DFT results

According to Meep, on r²SCAN with the gap of HSE06, O7Ti2Tl2 (space group Pnma) has a 248 nm transmittance as a wire-grid polarizer of 41 %.